At the r2SCAN with spin–orbit coupling level, MgZrRhAl [F-43m] shows a spin splitting ΔEVB of 0.00 meV, a valence-band spin-splitting coefficient α of 0.12 eV Å and a conduction-band spin splitting of 0.00 meV.

At the r2SCAN with spin–orbit coupling level, Na6MgO4 [P6_3mc] shows a spin splitting ΔEVB of 0.00 meV and a conduction-band spin splitting of 0.00 meV.

According to r2SCAN with spin–orbit coupling, C17H15N7O [P-1] has a spin splitting ΔEVB of 0.00 meV, a valence-band spin-splitting coefficient α of 0.00 eV Å, a conduction-band spin splitting of 0.00 meV and a spin-splitting coefficient α for conduction electrons of 0.00 eV Å.

According to r2SCAN with spin–orbit coupling, NaCaInBr4 [Imma] has a spin splitting ΔEVB of 0.00 meV, a valence-band spin-splitting coefficient α of 0.00 eV Å, a conduction-band spin splitting of 0.00 meV and a spin-splitting coefficient α for conduction electrons of 0.00 eV Å.

At the r2SCAN with spin–orbit coupling level, Rb2PbBe2F8 [R-3m] shows a spin splitting ΔEVB of 0.00 meV, a valence-band spin-splitting coefficient α of 0.00 eV Å, a conduction-band spin splitting of 0.00 meV and a spin-splitting coefficient α for conduction electrons of 0.00 eV Å.

According to r2SCAN with spin–orbit coupling, PaBrCl4 [Pnnm] has a spin splitting ΔEVB of 0.00 meV, a valence-band spin-splitting coefficient α of 0.00 eV Å, a conduction-band spin splitting of 0.00 meV and a spin-splitting coefficient α for conduction electrons of 0.00 eV Å.

According to r2SCAN with spin–orbit coupling, dinitrogen tetroxide [P-1] has a spin splitting ΔEVB of 0.00 meV, a valence-band spin-splitting coefficient α of 0.00 eV Å, a conduction-band spin splitting of 0.00 meV and a spin-splitting coefficient α for conduction electrons of 0.00 eV Å.

According to r2SCAN with spin–orbit coupling, NaIn(IO3)4 [P21/c] has a spin splitting ΔEVB of 0.00 meV, a valence-band spin-splitting coefficient α of 0.00 eV Å, a conduction-band spin splitting of 0.00 meV and a spin-splitting coefficient α for conduction electrons of 0.00 eV Å.

At the r2SCAN with spin–orbit coupling level, RbNaTeF6 [P312] shows a spin splitting ΔEVB of 4 meV and a conduction-band spin splitting of 0.00 meV.

According to r2SCAN with spin–orbit coupling, C22H30Cl4N8Pd [P-1] has a spin splitting ΔEVB of 0.00 meV, a valence-band spin-splitting coefficient α of 0.00 eV Å, a conduction-band spin splitting of 0.00 meV and a spin-splitting coefficient α for conduction electrons of 0.00 eV Å.

According to r2SCAN with spin–orbit coupling, C15H12Cl2O2 [P-1] has a spin splitting ΔEVB of 0.00 meV, a valence-band spin-splitting coefficient α of 0.00 eV Å, a conduction-band spin splitting of 0.00 meV and a spin-splitting coefficient α for conduction electrons of 0.00 eV Å.

According to r2SCAN with spin–orbit coupling, Na2GeP2 [Ibam] has a spin splitting ΔEVB of 0.00 meV, a valence-band spin-splitting coefficient α of 0.00 eV Å, a conduction-band spin splitting of 0.00 meV and a spin-splitting coefficient α for conduction electrons of 0.00 eV Å.

According to r2SCAN with spin–orbit coupling, BaCa2OsO6(O2) [P-1] has a spin splitting ΔEVB of 0.00 meV, a valence-band spin-splitting coefficient α of 0.00 eV Å, a conduction-band spin splitting of 0.00 meV and a spin-splitting coefficient α for conduction electrons of 0.00 eV Å.

At the r2SCAN with spin–orbit coupling level, ZnInF4 [P1] shows a spin splitting ΔEVB of 0.00 meV and a conduction-band spin splitting of 0.00 meV.

At the r2SCAN with spin–orbit coupling level, ordered Cs0.5K0.5BF4 [R-3m] shows a spin splitting ΔEVB of 0.00 meV, a valence-band spin-splitting coefficient α of 0.00 eV Å, a conduction-band spin splitting of 0.00 meV and a spin-splitting coefficient α for conduction electrons of 0.00 eV Å.

According to r2SCAN with spin–orbit coupling, Rb2TlCaBr5 [P4/mmm] has a spin splitting ΔEVB of 0.00 meV, a valence-band spin-splitting coefficient α of 0.00 eV Å, a conduction-band spin splitting of 0.00 meV and a spin-splitting coefficient α for conduction electrons of 0.00 eV Å.

According to r2SCAN with spin–orbit coupling, Sn2SF2 [C2/m] has a spin splitting ΔEVB of 0.00 meV, a valence-band spin-splitting coefficient α of 0.00 eV Å, a conduction-band spin splitting of 0.00 meV and a spin-splitting coefficient α for conduction electrons of 0.00 eV Å.

At the r2SCAN with spin–orbit coupling level, Li2(SH)(SeH) [Pmc2_1] shows a spin splitting ΔEVB of 0.00 meV, a conduction-band spin splitting of 0.00 meV and a spin-splitting coefficient α for conduction electrons of 0.08 eV Å.

At the r2SCAN with spin–orbit coupling level, K2GeCl4F2 [C2/m] shows a spin splitting ΔEVB of 0.00 meV, a valence-band spin-splitting coefficient α of 0.00 eV Å, a conduction-band spin splitting of 0.00 meV and a spin-splitting coefficient α for conduction electrons of 0.00 eV Å.

According to r2SCAN with spin–orbit coupling, C10H8N4I4 [P-1] has a spin splitting ΔEVB of 0.00 meV, a valence-band spin-splitting coefficient α of 0.00 eV Å, a conduction-band spin splitting of 0.00 meV and a spin-splitting coefficient α for conduction electrons of 0.00 eV Å.

At the r2SCAN with spin–orbit coupling level, PdSe2S4Cl2 [P-1] shows a spin splitting ΔEVB of 0.00 meV, a valence-band spin-splitting coefficient α of 0.00 eV Å, a conduction-band spin splitting of 0.00 meV and a spin-splitting coefficient α for conduction electrons of 0.00 eV Å.

At the r2SCAN with spin–orbit coupling level, RbMg4Sb2As [P4/mmm] shows a spin splitting ΔEVB of 0.00 meV, a valence-band spin-splitting coefficient α of 0.00 eV Å, a conduction-band spin splitting of 0.00 meV and a spin-splitting coefficient α for conduction electrons of 0.00 eV Å.

At the r2SCAN with spin–orbit coupling level, InGeTaS5 [P-1] shows a spin splitting ΔEVB of 0.00 meV, a valence-band spin-splitting coefficient α of 0.00 eV Å, a conduction-band spin splitting of 0.00 meV and a spin-splitting coefficient α for conduction electrons of 0.00 eV Å.

According to r2SCAN with spin–orbit coupling, K6GeBr8 [R-3] has a spin splitting ΔEVB of 0.00 meV, a valence-band spin-splitting coefficient α of 0.00 eV Å, a conduction-band spin splitting of 0.00 meV and a spin-splitting coefficient α for conduction electrons of 0.00 eV Å.